Simulation summary

Al5B4Mo4Ni3 [Pmmm]
functional: r2SCAN, quasi-harmonic to first order
αV/3 at room temperature (r2SCAN): 8.5 ppm/°C
mean αL (r²SCAN, 300–1000 K): 9.7 ppm/°C
mode-averaged Grüneisen parameter at room temperature calculated with the r²SCAN functional: 1.80
αV BT (300 K, r²SCAN): 5.29 MPa/K

IrSSb [Pca2_1]
functional: r2SCAN, quasi-harmonic to first order
αV/3 at room temperature (r2SCAN): 6.4 ppm/°C
mean αL (r²SCAN, 300–1000 K): 7.0 ppm/°C
mode-averaged Grüneisen parameter at room temperature calculated with the r²SCAN functional: 1.45
αV BT (300 K, r²SCAN): 2.92 MPa/K

Rb4Au2O [I4/mmm]
functional: r2SCAN, quasi-harmonic to first order
αV/3 at room temperature (r2SCAN): 32.3 ppm/°C
mode-averaged Grüneisen parameter at room temperature calculated with the r²SCAN functional: 1.22
αV BT (300 K, r²SCAN): 1.32 MPa/K

B2NbNi [Pnma]
functional: r2SCAN, quasi-harmonic to first order
αV/3 at room temperature (r2SCAN): 6.5 ppm/°C
mean αL (r²SCAN, 300–1000 K): 8.0 ppm/°C
mode-averaged Grüneisen parameter at room temperature calculated with the r²SCAN functional: 1.71
αV BT (300 K, r²SCAN): 5.41 MPa/K

α-B2O3 [P3_121]
functional: r2SCAN, quasi-harmonic to first order
αV/3 at room temperature (r2SCAN): 14.4 ppm/°C
mean αL (r²SCAN, 300–1000 K): 15.8 ppm/°C
mode-averaged Grüneisen parameter at room temperature calculated with the r²SCAN functional: 0.78
αV BT (300 K, r²SCAN): 1.73 MPa/K
measured: B2O3 (amorphous): linear thermal expansion coefficient = 15.1 10⁻⁶/K, Grüneisen parameter = 0.35 (293 K)

Ca3ErGa2 [Pmc2_1]
functional: r2SCAN, quasi-harmonic to first order
αV/3 at room temperature (r2SCAN): 16.5 ppm/°C
mean αL (r²SCAN, 300–1000 K): 17.3 ppm/°C
mode-averaged Grüneisen parameter at room temperature calculated with the r²SCAN functional: 1.11
αV BT (300 K, r²SCAN): 1.63 MPa/K

NaTl-type InNa
functional: r2SCAN, quasi-harmonic to first order
αV/3 at room temperature (r2SCAN): 33.8 ppm/°C
mode-averaged Grüneisen parameter at room temperature calculated with the r²SCAN functional: 1.69
αV BT (300 K, r²SCAN): 2.76 MPa/K

BaBiIO2 [Cmcm]
functional: r2SCAN, quasi-harmonic to first order
αV/3 at room temperature (r2SCAN): 17.6 ppm/°C
mean αL (r²SCAN, 300–1000 K): 18.2 ppm/°C
mode-averaged Grüneisen parameter at room temperature calculated with the r²SCAN functional: 1.18

rock salt OSr [Fm-3m]
functional: r2SCAN, quasi-harmonic to first order
αV/3 at room temperature (r2SCAN): 12.4 ppm/°C
mean αL (r²SCAN, 300–1000 K): 13.3 ppm/°C
mode-averaged Grüneisen parameter at room temperature calculated with the r²SCAN functional: 1.58
αV BT (300 K, r²SCAN): 3.40 MPa/K
measured: linear thermal expansion coefficient = 13.5 10⁻⁶/K (cubic, 293 to 923 K), Grüneisen parameter = 1.743 (rock salt, 298 K, thermodynamic, from expansion, bulk modulus and heat capacity)

rock salt CNb
functional: r2SCAN, quasi-harmonic to first order
αV/3 at room temperature (r2SCAN): 6.4 ppm/°C
mean αL (r²SCAN, 300–1000 K): 7.6 ppm/°C
mode-averaged Grüneisen parameter at room temperature calculated with the r²SCAN functional: 2.11
measured: linear thermal expansion coefficient = 6.7 10⁻⁶/K (fcc)

ordered Sr0.5Ca0.5PbTe2 [P4/mmm]
functional: r2SCAN, quasi-harmonic to first order
αV/3 at room temperature (r2SCAN): 21.7 ppm/°C
mode-averaged Grüneisen parameter at room temperature calculated with the r²SCAN functional: 2.21

ordered Cs0.5K0.5MgF3 [P4/mmm]
functional: r2SCAN, quasi-harmonic to first order
αV/3 at room temperature (r2SCAN): 20.1 ppm/°C
mode-averaged Grüneisen parameter at room temperature calculated with the r²SCAN functional: 1.63
αV BT (300 K, r²SCAN): 4.29 MPa/K

SeZn
functional: r2SCAN+rVV10, quasi-harmonic to first order
αV/3 at room temperature (r2SCAN): 7.2 ppm/°C
mean αL (r²SCAN, 300–1000 K): 7.7 ppm/°C
mode-averaged Grüneisen parameter at room temperature calculated with the r²SCAN functional: 0.83
αV BT (300 K, r²SCAN): 1.45 MPa/K
measured: linear thermal expansion coefficient = 7.6 10⁻⁶/K (300 K), Grüneisen parameter = 0.75 (high-temperature value, thermal expansion)

Au2K4O [I4/mmm]
functional: r2SCAN, quasi-harmonic to first order
αV/3 at room temperature (r2SCAN): 31.1 ppm/°C
mode-averaged Grüneisen parameter at room temperature calculated with the r²SCAN functional: 1.20
αV BT (300 K, r²SCAN): 1.50 MPa/K

AsRuSb [Pmn2_1]
functional: r2SCAN, quasi-harmonic to first order
αV/3 at room temperature (r2SCAN): 7.0 ppm/°C
mean αL (r²SCAN, 300–1000 K): 7.3 ppm/°C
mode-averaged Grüneisen parameter at room temperature calculated with the r²SCAN functional: 1.43

Br2ORb4 [I4/mmm]
functional: r2SCAN, quasi-harmonic to first order
αV/3 at room temperature (r2SCAN): 42.1 ppm/°C
mode-averaged Grüneisen parameter at room temperature calculated with the r²SCAN functional: 1.72
αV BT (300 K, r²SCAN): 1.89 MPa/K

TeZr [P-6m2]
functional: r2SCAN+D4, quasi-harmonic to first order
αV/3 at room temperature (r2SCAN): 8.6 ppm/°C
mean αL (r²SCAN, 300–1000 K): 9.0 ppm/°C
mode-averaged Grüneisen parameter at room temperature calculated with the r²SCAN functional: 1.53